RhO(OH) in Pmn2₁, No. 31; r2SCAN+D4; calculated direct band gap: 1.71 eV
Li11Sr2O3N3 in P-6m2; DFT-r2SCAN; calculated direct band gap: 2.89 eV
ordered Se₄I₀.₅Br₀.₅ in P1, No. 1; DFT-HSE06; calculated direct band gap: 1.63 eV
PbBiSe₂Br in C2/m, No. 12; DFT-HSE06; calculated direct band gap: 1.64 eV